Calculated properties

Calculations on acidic hydrolytic scission of Si-H in the SiGe cluster model SiH2(GeH3)-H by H3O⁺ in water (3 further explicit waters, etchant at 1 mol/L, direct path with no adduct) with r2SCAN-D4/SMD//B3LYP-D4 (remark: this method missed its lab check; probably too high, as the hydronium must stay beside the bond) yield a Gibbs free energy barrier at 25 °C (largest rise from the reactants or any preceding minimum) of 118.9 kJ mol⁻¹ and a log10(k_Eyring/s⁻¹) per bond at 25 °C with 1 mol/L etchant of -8.0. Calculations on HF2⁻-mediated Si–N bond breaking in the Si(NH2)3-NH2 cluster model of silicon nitride in water (6 further explicit waters, etchant at 1 mol/L, associative path) with ωB97M-V/C-PCM//B3LYP-D4 (remark: this method missed its lab check; ωB97M-V's Si-N barriers are far below those from measured etch rates) yield a Gibbs free energy barrier at 25 °C (largest rise from the reactants or any preceding minimum) of 39.9 kJ mol⁻¹ and a log10(k_Eyring/s⁻¹) per bond at 25 °C with 1 mol/L etchant of 5.8. Calculations on the Si–O bond-breaking reaction of water with Si(OSiH3)3-OH (a cluster mimicking SiO2) promoted by aqueous ethane-1,2-diamine (3 further explicit waters, etchant at 1 mol/L, a second alternative to the lowest path found, associative path) with ωB97M-V/SMD//B3LYP-D4 (remark: this method missed its lab check) yield a Gibbs free energy barrier at 25 °C (largest rise from the reactants or any preceding minimum) of 58.1 kJ mol⁻¹. Calculations on the wet chemical oxidation of the Ge-Si bond in SiGe (cluster model GeH(OH)2-SiH3) by HO2⁻ in water (3 further explicit waters, etchant at 1 mol/L, multistep oxidation) with r2SCAN-D4/SMD//B3LYP-D4 (remark: this method missed its lab check; ωB97M-V's barriers for Ge and SiGe are far above those from measured etch rates) yield a ΔG‡ at 25 °C (maximum rise in G from the reactants or any prior on- or off-path minimum) of 15.2 kJ mol⁻¹.